Calculated properties

According to r²SCAN, a Ni_Si center (site 2 of 3) in WGeSi [#42] (on 1 of 12 sublattice sites) has a density of states within about 0.4 eV of the Fermi level of 0.297 states/eV per atom.
According to rVV10, a V_S^{0} center (site 2 of 2) in Ga8TeSe5S2 [#156] (48-atom host supercell) has a calculated gap between filled and empty levels of 0.103 eV.
At the PBEsol+DMFT level, NiPtPd2S8 [#12] shows a largest lasting moment of a d shell in the paramagnet of 0.037 μB and a largest instantaneous moment of a d shell of 1.106 μB.
According to r2SCAN+D3(BJ), TiCu4 [Pnma] has a density of states within about 0.4 eV of the Fermi level of 0.384 states/eV per atom.
According to r²SCAN, a GaIn3ScN5(100) slab [#44] (6.9-Å-thick slab) (remark: doubtful: the cells may differ in a second way, such as a distortion that only some of them made, so their differences needn't come from the stated change) has an electron affinity of 4.30 eV.
According to MACE-MPA-0 (machine-learned potential), Nb substituting for Hf in ScHfTe4 [P2/m] (1 in 4) (remark: doubtful: it includes the strain energy of another functional's geometry) has a substitution energy of 1.29 eV.
At the MACE-MPA-0 (machine-learned potential) level, a Ga_Al^{0} center (site 2 of 3) in Al3Ga4ScN8 [#8] (pure-element reservoirs, 32-atom supercell) shows a formation energy of 1.85 eV.
According to r²SCAN, a V_Pu^{0} center in plutonium(III) oxysulfide [#164] (30-atom host supercell) has a calculated gap between filled and empty levels of 0.000 eV.
According to HSE06, Co4Ga3Ge [P4/mmm] has a net magnetic moment of 0.42 μB/atom.
At the PBEsol level, a V_F^{0} center in gadolinium fluorosulfide [#129] (pure-element reservoirs, 24-atom supercell) shows a formation energy of 5.50 eV.
At the PBEsol level, potassium silver carbonate [#73] shows a formation energy of -1.36 eV/atom.
At the PBEsol+SOC level, a Cr_Si center in cubic perovskite strontium metasilicate (on 1 of 8 sublattice sites) shows a net spin moment of the cell of 2.002 μB, a largest spin moment on one atom of 1.901 μB and a largest orbital moment on one atom, in size of 0.148 μB.
According to r2SCAN+SOC, the (110) surface of Li4UO5 [I4/m] (4.7 Å film) has an electron affinity of 3.07 eV.
At the MS-PBEl level, Ir5Cr [#123] shows a density of states within about 0.4 eV of the Fermi level of 0.904 states/eV per atom.
At the EAM (force field) level, PtCoFe4Ni6 [#1] shows a shear modulus (Hill average) of 56.28 GPa, a Young's modulus (Hill average) of 151.7 GPa, a highest zone-centre vibration of the computed cell of 309.9 cm⁻¹, an energy of mixing from Ni3Fe2Co and Ni3Fe2Pt in the Cm structure of 0.875 meV/atom, a Poisson's ratio (Hill average) of 0.348 and a longitudinal speed of sound in a polycrystal of 4.857 km/s.
At the PBEsol level, an As_Si center (site 2 of 3) in CoSi4 [#152] (on 1 of 24 sublattice sites) shows a density of states within about 0.4 eV of the Fermi level of 0.232 states/eV per atom.